{"compound": "triclinic C12H10Cl2ZnN2O4", "space_group": "#2", "method": "r2SCAN+D3(BJ)", "ρ_calc [g/cc]": 1.992, "mean nearest-neighbour distance [Å]": 1.252, "unit-cell parameter a [Å]": 3.554, "cell parameter along the b axis [Å]": 6.549, "c-axis length [Å]": 14.03, "Zn-site bond length averaged over the 6 nearest neighbours [Å]": 2.368}
{"compound": "orthorhombic ordered GaSe0.2S0.8", "space_group": "#71", "method": "r2SCAN", "ρ_calc [g/cc]": 5.032, "mean nearest-neighbour distance [Å]": 2.582, "unit-cell parameter a [Å]": 3.688, "cell parameter along the b axis [Å]": 5.314, "c-axis length [Å]": 18.72, "Ga-site bond length averaged over the 6 nearest neighbours [Å]": 2.638}
{"compound": "trigonal Pb2Pd4Mg3", "space_group": "#164", "method": "r2SCAN", "ρ_calc [g/cc]": 9.338, "mean nearest-neighbour distance [Å]": 2.784, "unit-cell parameter a [Å]": 4.607, "c-axis length [Å]": 8.834, "Pb-site bond length averaged over the 14 nearest neighbours [Å]": 3.049}
{"compound": "tetragonal ZnCuBaGe2", "space_group": "#119", "method": "r2SCAN", "ρ_calc [g/cc]": 6.598, "mean nearest-neighbour distance [Å]": 2.737, "unit-cell parameter a [Å]": 4.418, "c-axis length [Å]": 10.61, "Ba-site bond length averaged over the 16 nearest neighbours [Å]": 3.425}
{"compound": "RhPd3", "space_group": "C2/m", "method": "PBEsol", "ρ_calc [g/cc]": 12.27, "mean nearest-neighbour distance [Å]": 2.698, "unit-cell parameter a [Å]": 8.997, "cell parameter along the b axis [Å]": 2.732, "c-axis length [Å]": 4.723, "conventional unit cell angle β [degrees]": 100.2}
{"compound": "trigonal Mn2HfPb3O9", "space_group": "#164", "method": "HSE06", "ρ_calc [g/cc]": 9.691, "mean nearest-neighbour distance [Å]": 2.048, "unit-cell parameter a [Å]": 5.524, "c-axis length [Å]": 6.835, "Pb-site bond length averaged over the 12 nearest neighbours [Å]": 2.775}
{"compound": "cubic Co2Np", "space_group": "#227", "method": "PBEsol", "ρ_calc [g/cc]": 15.09, "mean nearest-neighbour distance [Å]": 2.537, "unit-cell parameter a [Å]": 6.786, "Co-site bond length averaged over the 6 nearest neighbours [Å]": 2.399, "measured": "a = 7.043 Å (Laves phase, polycrystal)"}
{"compound": "Ru4NiCu5", "space_group": "P3m1", "method": "PBEsol", "ρ_calc [g/cc]": 10.51, "mean nearest-neighbour distance [Å]": 2.538, "unit-cell parameter a [Å]": 2.613, "c-axis length [Å]": 20.86, "Ru-site bond length averaged over the 12 nearest neighbours [Å]": 2.603}